First-principles data

1. monoclinic MoAsO4 (Cc): r2SCAN+U density 5.03 g/cm³, energy above competing phases 50 meV/atom
2. rhombohedral NiInO3 (R3): r2SCAN+U density 6.75 g/cm³, energy above competing phases 137 meV/atom
3. monoclinic AgTiVO5 (Cc): DFT-r2SCAN density 4.57 g/cm³, energy above competing phases 13 meV/atom, cohesive energy 5.70 eV/atom
4. monoclinic BaCeCl5 (C2/c): r2SCAN+U computed least direct gap 1.95 eV
5. MgCu2-type YFe2: DFT-r2SCAN magnetisation μ0M in r2SCAN 0.86 T
6. triclinic CuVF4 (P1): r2SCAN+U energy of formation -2.5 eV/atom
7. tetragonal CoAgAs (I4/mmm): r2SCAN+rVV10 energy of formation 0.1 eV/atom
8. rhombohedral Ni4Fe2O11 (R3m): r2SCAN+U density 4.75 g/cm³, energy above competing phases 174 meV/atom
9. rhombohedral CuAl3O6 (R32): DFT-r2SCAN energy of formation -2.6 eV/atom
10. Co4Sn5 (C2/m): DFT-r2SCAN volume 18 Å³/atom
11. tetragonal Ho2ScGe2 (P4/mbm): DFT-r2SCAN volume 22 Å³/atom
12. orthorhombic Cs2MgTe2 (Ibam): r2SCAN+rVV10 computed band gap 2.8 eV
13. trigonal RuTeS (P-3m1): r2SCAN+rVV10 net moment 0.0 μB/atom
14. monoclinic BiSc2O5 (Pc): r2SCAN+rVV10 computed band gap 0.6 eV
15. NiVTe2 (Pmna): r2SCAN+rVV10 gain of a spin spiral over the lowest collinear order 0.0 meV per magnetic atom, angle from collinear of the spiral's nearest spins that turn 0.00 °, twist of the spin spiral 0 ° per nm
16. tetragonal CrMnAsF (P42/nmc): r2SCAN+rVV10 density 5.56 g/cm³, energy above competing phases 86 meV/atom, cohesive energy 4.02 eV/atom, states at Fermi level 0.07 per eV per atom
17. trigonal Mn2GeSe5 (P-3): r2SCAN+rVV10 largest atomic moment 4.06 μB, magnetisation 0.46 T, size of the spin polarisation at Fermi level 89 %, lead of parallel spins over the best other order 13 meV per magnetic atom
18. orthorhombic ScNi2Pd4 (Cmmm), u: 7.0, double counting: fixed, bands: pbesol, kelvin: 600: PBEsol+DMFT at 600 K with U = 7 eV and a fixed double counting, paramagnetic paramagnet's gap by DMFT 0.0 eV, mass enhancement by DMFT 2.30, electronic heat capacity coefficient γ by DMFT, per formula unit 62.3 mJ/(mol K²), paramagnet's largest lasting local moment along one axis by DMFT 0.52 μB, largest instantaneous local moment along one axis by DMFT 1.06 μB
19. SrMn3HfN5 (Cmcm): DFT-r2SCAN volume 13 Å³/atom
20. SiF4 (I-43m), (321) surface: r2SCAN+rVV10 surface energy 0.1 J/m2
21. orthorhombic PdSc2O4 (Immm): DFT-r2SCAN density 4.93 g/cm³, energy above competing phases 126 meV/atom, cohesive energy 6.16 eV/atom
22. tetragonal TiW2O6 (P42/mnm): r2SCAN+U+rVV10 computed band gap 0.9 eV
23. monoclinic aluminium orthophosphate (AlPO4) (P21/c): DFT-HSE06 computed band gap 7.5 eV; vs measured: AlPO4 (phase not stated): optical gap 8.1 eV
24. trigonal Ti2Mn3Sb (P-3m1): DFT-r2SCAN net moment 1.0 μB/atom
25. trigonal Ti2SiO6 (P-31m): DFT-r2SCAN volume 9 Å³/atom
26. Cu5O4F (C2/c): DFT-r2SCAN volume 11 Å³/atom
27. CaIn2TiO6 (Pnma): DFT-r2SCAN net moment 0.0 μB/atom
28. CaAg4MgO4 (P-3m1): DFT-r2SCAN energy of formation -1.2 eV/atom
29. tetragonal YCuO2 (P4/mmm): derived from the RPA on formation and cohesion (on r2SCAN's orbitals) formation energy per O atom by the RPA -4.43 eV
30. orthorhombic Fe3RhO6 (Pna21): r2SCAN+U volume 11 Å³/atom
31. tetragonal WMn5Al6Si6 (P4mm): DFT-r2SCAN net moment 0.0 μB/atom
32. rhombohedral lithium antimony hexafluoride (LiSbF6) (R-3): r2SCAN+rVV10 net moment 0.0 μB/atom